Calculated properties

MgSc3Ru2 in P4/mmm, No. 123, (110) slab, 6.8 Å thick layer by optPBE-vdW (remark: doubtful: it includes the strain energy of another functional's geometry) -> E_surf 1.64 J m⁻²
Cd3Zn3S2Se4 in Cm, No. 8, Al on the Zn site (Al_{Zn}) (site 2 of 3), site fraction 1/9 by LDA (remark: doubtful: it includes the strain energy of another functional's geometry) -> substitutional energy 0.54 eV
SrLaRu2Si2 in P4mm, No. 99 by LDA -> density of states within about 0.4 eV of the Fermi energy 0.641 states/eV per atom
GaAl3P2Sb2 in Cm, (010) surface, 8.2 Å film by r2SCAN+D3(BJ) -> CBM depth below vacuum 4.12 eV
Li2MnTeO6 in C2, neutral Li interstitial, 30-atom cell by r2SCAN -> maximum host-atom displacement 1.475 Å
ordered Pb3CdSe0.5Te3.5 in Pm, No. 6, neutral antisite Cd on the Pb sublattice (Cd_{Pb}) (site 6 of 6), 32-atom supercell by rev-vdW-DF2 -> computed maximum bandgap in the neighbourhood of the Fermi energy 0.444 eV, computed highest occupied to lowest unoccupied eigenvalue gap 0.444 eV
ordered YNi2Sn0.5Ge1.5 in P-4m2, No. 115, neutral antisite Ge on the Ni sublattice (Ge_{Ni}) (site 2 of 3), 30-atom supercell by r2SCAN -> mean outward relaxation of the nearest neighbours around the defect 0.152 Å, maximum host-atom displacement 0.153 Å
IrB3 in P63/mmc by r2SCAN+SOC -> computed energy band gap 0.00 eV
YNbN2O in Pmc21, No. 26, (010) slab, 18.5 Å thick layer by HISS -> CBM depth below vacuum 2.61 eV
MoCu5 in P4/mmm, No. 123, Pd on the Cu site (Pd_{Cu}) (site 2 of 3), site fraction 1/45 by r2SCAN (remark: doubtful) -> substitutional energy -0.21 eV
Fe5Ir4 in I4/mmm, (110) surface, 11.0 Å film by r2SCAN -> work function φ 4.84 eV
NiSe2 in P-3m1, No. 164 by LDA -> density of states within about 0.2 eV of the Fermi energy 0.464 states/eV per atom, mean magnitude of the group velocity on the Fermi surface 5.563 10⁵ m/s
BaSn3O4 in P-62c, Au substituting for Sn, 1 in 12 by r2SCAN+rVV10 (remark: doubtful: it includes the strain energy of another functional's geometry) -> substitutional energy 4.21 eV
RhCo8S8 in I4/mmm, Mn substituting for Co, 1 in 16 by r2SCAN (remark: doubtful: the cells may be in different spin or electronic states, so their differences needn't come from the stated change) -> a-axis length 6.996 Å, unit cell dimension c 9.917 Å, volumetric strain based on volume per atom 2.830 %
PbAl2ZrO6 in P-3m1, No. 164, (11-20) slab, 6.9 Å thick layer by HISS+SOC -> CBM depth below vacuum 2.30 eV
MgAg2TeSe4 in Imma, No. 74, (110) slab, 8.3 Å thick layer by r2SCAN -> density of states within about 0.2 eV of the Fermi energy 0.262 states/eV per atom